Q: What does DFT (r2SCAN) give for BaTa2S6 (C2/m)?
A: The hole mass (harmonic mean over directions) is 0.598 m_e.

Q: What does hybrid DFT (HSE06) give for substitutional yttrium on the indium site (YIn) (site 2 of 2) in bixbyite In2O3 (site fraction 1/16) (remark: doubtful: it includes the strain energy of another functional's geometry)?
A: The substitution energy is -4.99 eV.

Q: What does vdW-DF3-opt1 give for a (100)-oriented surface of Os2YSi2 (I4/mmm, tetragonal) (d_slab = 8.2 Å) (remark: doubtful: it includes the strain energy of another functional's geometry)?
A: The surface energy is 2.65 J/m2.

Q: What does DFT (r2SCAN) give for a (110)-oriented surface of Ru2MoNb3 (P4/mmm, tetragonal) (d_slab = 9.0 Å)?
A: The work function is 4.53 eV.

Task: estimate the DFT (r2SCAN) result for a (100)-oriented surface of SnAu8 (I4/mmm, tetragonal) (d_slab = 8.8 Å).
Answer: surface energy 0.90 J/m2

Q: What does HSE12 give for a sheet of Ge8SeS3Te4 (remark: doubtful)?
A: The electron affinity is 3.32 eV.

Task: estimate the PET-OMat-S (machine-learned potential) result for substitutional chlorine on the selenium site (ClSe) in AgRh2Se4 (I41/amd, tetragonal) (site fraction 1/16).
Answer: substitution energy -0.51 eV

Q: What does DFT (r2SCAN) give for a neutral copper vacancy (VCu) (site 1 of 3) in Cu3RhMg4 (P4/mmm, tetragonal) (cell size N_atoms = 32)?
A: The density of states within about 0.4 eV of the Fermi level is 0.378 states/eV per atom.

Q: What does DFT (LDA) give for substitutional cadmium on the magnesium site (CdMg) in InMgCa (I4/mmm, tetragonal) (site fraction 1/10) (remark: doubtful: it includes the strain energy of another functional's geometry)?
A: The substitution energy is -0.21 eV.

Task: estimate the vdW-DF2 result for Ga10PdSr2 (I4/mmm, tetragonal) (remark: doubtful).
Answer: density of states within about 0.4 eV of the Fermi level 0.271 states/eV per atom

Q: What does DFT (r2SCAN) give for AgScCs2F6 (Fm-3m, cubic)?
A: The volume is 18.1 Å³/atom.

Task: estimate the DFT (r2SCAN) result for substitutional zirconium on the tantalum site (ZrTa) (site 2 of 3) in W2Nb3Ta3C4 (P3m1, trigonal) (site fraction 1/12).
Answer: lattice constant a 3.110 Å, lattice constant c 19.52 Å, mean distance from the doped site to its 3 nearest neighbours 2.256 Å and change in volume per atom 0.610 %

Task: estimate the LAK result for substitutional yttrium on the strontium site (YSr) in Ag2Mg6Sr (P4/mmm, tetragonal) (site fraction 1/4).
Answer: density of states within about 0.4 eV of the Fermi level 0.407 states/eV per atom

Q: What does vdW-DF2 give for substitutional cadmium on the calcium site (CdCa) (6-fold site) in Ir3Ca5O12 (P-62m, hexagonal) (site fraction 1/10)?
A: The density of states within about 0.4 eV of the Fermi level is 0.599 states/eV per atom.

Q: What does DFT (LDA) give for BiSc5 (Cmmm, orthorhombic) (remark: doubtful: it includes the strain energy of another functional's geometry)?
A: The formation energy is -0.25 eV/atom.

Task: estimate the hybrid DFT (HSE06) result for the (110) surface of HfTiTe4 (Imma) (11.0 Å film).
Answer: ionization energy 5.37 eV

Q: What does MACE-MPA-0 (machine-learned potential) give for IrCrHf2 (P4/mmm, tetragonal)?
A: The shear modulus (Hill average) is 66.01 GPa, the Young's modulus (Hill average) is 173.2 GPa, the elastic constant C11 is 245.0 GPa, the elastic constant C12 is 125.4 GPa, the elastic constant C13 is 103.8 GPa and the elastic constant C33 is 230.9 GPa.

Task: estimate the DFT (r2SCAN) result for a neutral platinum vacancy (VPt) (11-fold site) in Pt5SiBi (P4/mmm, tetragonal) (cell size N_atoms = 28).
Answer: largest shift of a host atom 0.298 Å

Task: estimate the AM05 result for substitutional antimony on the tantalum site (SbTa) in PdTa (P4/nmm, tetragonal) (site fraction 1/16) (remark: doubtful: it includes the strain energy of another functional's geometry).
Answer: substitution energy 0.06 eV

Task: estimate the hybrid DFT (HSE06) result for the (100) surface of Nb6Mo (C2/m) (10.2 Å film) (remark: doubtful: it includes the strain energy of another functional's geometry).
Answer: surface energy 2.50 J/m2

Task: estimate the DFT (r2SCAN) result for the (110) surface of MnRu5Ga4 (P4/mmm) (8.4 Å film) (remark: doubtful).
Answer: work function 4.69 eV

Q: What does DFT (LDA) give for a two-dimensional crystal of MoZnF6 (C2/m, monoclinic) (1-layer) (remark: doubtful: it includes the strain energy of another functional's geometry)?
A: The formation energy is -2.45 eV/atom.

Q: What does optB88-vdW give for a neutral interstitial oxygen atom (O_i) in Pd4Hf3Ge2Si2 (C2/m, monoclinic) (cell size N_atoms = 33)?
A: The density of states within about 0.4 eV of the Fermi level is 0.348 states/eV per atom.

Task: estimate the hybrid DFT (HSE06) result for NiPd2Sc3 (P-3m1, trigonal).
Answer: calculated band gap 0.00 eV

Task: estimate the DFT (r2SCAN) result for a (001)-oriented surface of Pd3V2 (Cmcm, orthorhombic) (d_slab = 8.7 Å).
Answer: surface energy 1.73 J/m2

Q: What does B1WC give for Pb2SrO2BrCl (P-1, triclinic)?
A: The calculated band gap is 3.40 eV.

Task: estimate the DFT (r2SCAN) result for a (001)-oriented surface of BiIrO4 (P21/c, monoclinic) (d_slab = 3.7 Å).
Answer: calculated smallest direct gap 0.848 eV

Q: What does DFT (r2SCAN) give for a thin film exposing the (100) face of PtCoSr2O6 (thickness of about 8 Å, with substitution of the outermost O by Se)?
A: The calculated band gap is 0.00 eV.

Task: estimate the DFT-PBEsol result for substitutional copper on the platinum site (CuPt) in Ag5Pt4 (I4/mmm, tetragonal) (site fraction 1/12) (remark: doubtful).
Answer: substitution energy -0.21 eV

Q: What does DFT-PBEsol give for Al3Co (P42/mnm, tetragonal)?
A: The formation energy is -0.40 eV/atom.
In experiments on Al3Co (phase not stated), the formation enthalpy is -36.4 kcal/mol (298 K).

Task: estimate the r2SCAN+SOC result for the (110) surface of Ca5Zn4Ga (P4/mmm) (10.2 Å film).
Answer: density of states within about 0.2 eV of the Fermi level 0.645 states/eV per atom

Q: What does DFT (r2SCAN) give for Sn4InTl3Ti4 (Cm, monoclinic)?
A: The density is 8.954 g/cm³, the mean distance to the nearest neighbour is 2.920 Å, the lattice constant a is 8.264 Å, the lattice constant b is 8.237 Å, the lattice constant c is 7.870 Å and the β of the conventional cell is 105.1 °.